DFT results

rev-vdW-DF2 gives the band of the Si-O stretch of OH bonded to Si (mixed with the bend of OH bonded to Si; motion of the slab's own bonds; the higher in wavenumber of 2 such; one mode per cell) at the reacting site after the step O-H* + O-HfCl3* → (O)2HfCl2* + HCl (earlier: HfCl4 binds at O-H and loses Cl as HCl) on OH-terminated amorphous SiO2 (4.1 OH nm⁻²) (1.5 nm² supercell) (remark: one small patch, and a learned potential made the glass; the product may have lower forms) an average bond length for the stretching mode of 1.617 Å.

rev-vdW-DF2 predicts that the band of the antisymmetric Si-H stretch of SiH2 bonded to Cl and Si (one mode per cell) at the reacting site after the step SiH2Cl2(g) → SiH2Cl* + Cl* (at two bonded surface atoms (bare Si and bare Si)) on Si(110) covered with hydrogen except at the reacting site (1.3 nm² supercell) (remark: the product may have lower forms) has an average bond length for the stretching mode of 1.492 Å.